Simulation summary

Calculations on Ca₂Si₉B₃₆C in Cm with r²SCAN yield an elastic constant (C46) of 2.5 GPa. Calculations on Ni6AlB2 in Immm with r²SCAN yield a mean Bader charge (Ni) of -0.25 e, a mean Bader charge (Al) of 2.06 e and a mean Bader charge (B) of -0.29 e. Calculations on Cr3Fe in P2/m with r²SCAN yield an electrons per atom (filled shells, Cr 3d) of 5.1, a band centre from the Fermi level (filled shells, Cr 3d) of -2.74 eV, an electrons per atom (filled shells, Fe 3d) of 6.8 and a band centre from the Fermi level (filled shells, Fe 3d) of -2.64 eV. Calculations on TaRhCuGa in F-43m with r²SCAN yield a mean Bader charge (Ta) of 1.31 e, a mean Bader charge (Rh) of -1.24 e, a mean Bader charge (Cu) of -0.24 e and a mean Bader charge (Ga) of 0.17 e. Calculations on C5H4O3 in P21/c with r2SCAN+rVV10 yield an elastic constant (C46) of 6.2 GPa. Calculations on LuHI in R-3m with r2SCAN+rVV10 yield a states at Fermi level with spin-orbit coupling of 0.08 per eV per atom. With r²SCAN, we obtain for SrGa2O4 in Ama2 a nearest neighbours (Ga–O) of 1.83 Å and a nearest neighbours (Sr–O) of 2.48 Å. With r²SCAN, we obtain for LiSr₂InB₄O₁₀ in P2₁/c a nearest neighbours (B–O) of 1.34 Å, a nearest neighbours (Li–O) of 1.97 Å, a nearest neighbours (In–O) of 2.13 Å and a nearest neighbours (Sr–O) of 2.48 Å. Calculations on Zr₂NiPt₉ in P4/mmm with r²SCAN yield a largest spin moment within a sphere of 1.33 μB. With r²SCAN, we obtain for ordered Sr₀.₂Ca₀.₈Ag in P4/mmm an energy of formation of -0.3 eV per atom. Calculations on SiSe₂ (silicon diselenide) in I-42d with r2SCAN+rVV10 yield an electrons per atom (filled shells, Si 3p) of 2.3, an electrons per atom (filled shells, Se 4p) of 4.4 and a band centre from the valence band top (filled shells, Se 4p) of -2.28 eV. With r²SCAN, we obtain for MnAu₂Zn in P4/mmm a largest spin moment within a sphere of 4.15 μB. Calculations on TaW₃Mo₈ in Cmmm with r²SCAN yield a unscreened plasma energy of free electrons of 7.22 eV, a least unscreened plasma energy over polarisations of 7.14 eV, a lowest plasmon of 10.94 eV, a sunlight absorbed by an opaque piece of 35 %, a daylight through a 10 nm film of 15 % and a width of hyperbolic range of 0.00 eV. With r²SCAN, we obtain for CsCd₂ in Imma a states at the Fermi level per eV per atom of its element (Cd 4d) of 0.002. Calculations on Na₂CrPuSe₄ in P2/m with r²SCAN yield a nearest neighbours (Cr–Se) of 2.66 Å, a nearest neighbours (Pu–Se) of 2.86 Å and a nearest neighbours (Na–Se) of 2.92 Å. With r2SCAN shifted to the HSE06 gap, we obtain for Na₂YScS₄ in P2/m a refractive index at long wavelengths of 2.26, an electronic permittivity of 5.13, a refractive index at 589 nm of 2.39, a birefringence at long wavelengths of 0.133, a birefringence at 589 nm of 0.172 and a Abbe number of 13.